Calculated properties

| Crystal | Space group | Case | Theory | Remark | Result |
|---|---|---|---|---|---|
| amorphous HfO2 with 6.7 OH per nm² | - | band of the Hf-O stretch of OH bonded to two Hf (the higher in wavenumber of 2 such; 2 modes per cell) at the reacting site after the step O-HfCl3* + H2O → O-HfCl2(OH)* + HCl (earlier: HfCl4 binds at O-H and loses Cl as HCl), 1.2 nm² cell | DFT (PBEsol) | such values missed their lab check in r2SCAN+rVV10; one small patch, and a learned potential made the glass; the product may have lower forms; less sure, as it couples to atoms that were held | harmonic wavenumber (intensity-weighted mean) 517 cm-1 |
| hydroxylated α-cristobalite SiO2(101) (single silanols, 4.9 OH/nm²) | - | band of the bend of CH bonded to two C and Hf (mixed with the Si-O stretch of OH bonded to Si; the 4th highest in wavenumber of 5 such; 5 modes per cell) at the reacting site after the step O-Hf(C5H5)2Cl* + H2O → O-Hf(C5H5)2(OH)* + HCl (earlier: HfCp2Cl2 binds at O-H and loses Cl as HCl), 1.6 nm² cell | r2SCAN+rVV10 | such values missed their lab check in r2SCAN+rVV10; the product may have lower forms | harmonic wavenumber (intensity-weighted mean) 943 cm-1; harmonic wavenumber with D in place of H 754 cm-1 |
| amorphous Al2O3 with 7.2 OH per nm² | - | band of the Al-O stretch of O bonded to two Al and Hf (one mode per cell) at the reacting site after the step O-H* + HfCl4 → O-HfCl3* + HCl, 1.1 nm² cell | rev-vdW-DF2 | such values missed their lab check in r2SCAN+rVV10; one small patch, and a learned potential made the glass; other bonds also changed, which the equation doesn't show; the product may have lower forms | harmonic wavenumber 662 cm-1 |
| wurtzite GaN | P63mc | F on N's site next to P on N's site, charge +2, Cs symmetry, local vibrational mode: the highest of 4, in a phonon gap | HSE06 at r2SCAN's lattice | its lab check passed, but had no case like this | harmonic wavenumber (72-site cell, one k-point) 512 cm-1 |
| H/Si(100)-(2×1) at 1 ML coverage (one H on each dimerized Si) | - | band of the bend of SiH bonded to three Si (8 modes per cell) at the reacting site before the step Si-H* + Hf(OMe)4 → Si-Hf(OMe)3* + MeOH, 1.2 nm² cell | rev-vdW-DF2 | - | harmonic wavenumber (intensity-weighted mean) 594 cm-1 |
| amorphous Si3N4 with 4.3 F and 4.3 NH per nm² | - | band of the N-H stretch of NH bonded to two Si (2 modes per cell), 1.2 nm² cell | rev-vdW-DF2 | such values missed their lab check in r2SCAN+rVV10; one small patch, and a learned potential made the glass | harmonic wavenumber (intensity-weighted mean) 3468 cm-1 |
| diamond-cubic Ge | No. 227 | complex formed by substitutional aluminum and an interstitial fluorine atom, at the measured lattice, charge 0, C1 but nearly Cs symmetry, local vibrational mode: the 2nd highest of 4, an asymmetric Ge-Al-Ge stretch | DFT (r2SCAN) | the cell may be too small | harmonic wavenumber 409 cm-1; harmonic wavenumber (64-site cell, one k-point) 411 cm-1 |
| amorphous InGaZnO4 with no adsorbates | - | band of the antisymmetric C-H stretch of CH3 bonded to Ga (2 modes per cell) at the reacting site after the step AlMe2* → AlMe* + Me* (earlier: AlMe3 monomer dissociates at its bond to Me), 1.2 nm² cell | r2SCAN+rVV10 | such values missed their lab check in r2SCAN+rVV10; one small patch, and a learned potential made the glass; the product may have lower forms | harmonic wavenumber (intensity-weighted mean) 3123 cm-1; anharmonic wavenumber (Morse estimate) 2995 cm-1; harmonic wavenumber with D in place of H 2311 cm-1 |